Q: What does DFT (LDA) give for FrGaTe₂ (P6₃/mmc)?
A: The C33 is 71.50 GPa, the C44 is 11.82 GPa, the Voigt-Reuss-Hill Poisson ratio ν_VRH is 0.372, the polycrystalline longitudinal sound velocity is 2.614 km s⁻¹, the shear sound speed (polycrystalline) is 1.181 km s⁻¹ and the Debye temperature Θ_D from the average sound velocity is 124.0 K.

Task: estimate the HISS+SOC result for Ag2In2Te3Se (C2).
Answer: effective mass of electrons 0.10 mₑ